Compound  Space group  Method  Remark  ΔH_mix relative to InSe (I4/mcm) and GaSe (I4/mcm) [meV per atom]
ordered In₀.₅Ga₀.₅Se  #125  r2SCAN+SOC  doubtful: it includes the strain energy of another functional's geometry  18.05